Simulation summary

PBEsol run on zirconium titanate in I-4m2 finished: volume = 12.7 Å³/atom
PET-OMat-S+D3(BJ) (machine-learned potential) run on Br2CaIRb in Pmma, +1.2% uniaxial strain along [001] finished: volume = 39.2 Å³/atom
PBE run on TlHg3O2 in Pmma finished: volume = 28.0 Å³/atom
LDA run on CSi3 in P-3m1 finished: volume = 16.0 Å³/atom
r2SCAN run on In4S3Se3 in R32, -2.4% biaxial strain in the (10-10) plane finished: volume = 23.5 Å³/atom
vdW-DF run on Bi2MgO6Ti in R-3, -3% biaxial strain in the (0001) plane finished: volume = 12.5 Å³/atom
r2SCAN+rVV10 run on antifluorite magnesium germanide, at 1.5 GPa finished: volume = 20.7 Å³/atom
PBEsol run on CoNiPdPt in Pm, -1% biaxial strain in the (001) plane finished: volume = 12.7 Å³/atom
PBEsol run on ClH2In in P6/mmm finished: volume = 15.1 Å³/atom
PBE run on STeZn2 in P-4m2 finished: volume = 24.6 Å³/atom
PBE run on NiO3Zn2 in P-3m1, -2% biaxial strain in the (0001) plane finished: volume = 9.7 Å³/atom
r2SCAN run on LaNO2Ti in I212121 finished: volume = 12.3 Å³/atom
revPBE+D3(BJ) run on Cd2HgSeTe2 in P3m1 finished: volume = 31.9 Å³/atom
rev-vdW-DF2 run on BrSbSi in P3m1 finished: volume = 26.7 Å³/atom
PET-OMAD-S (machine-learned potential) run on Ag4HfS4 in I-42m finished: volume = 22.1 Å³/atom
CHGNet 0.3.0 (machine-learned potential) run on Ba2ZrRuO6 in Fm-3m, at 1.5 GPa finished: volume = 14.2 Å³/atom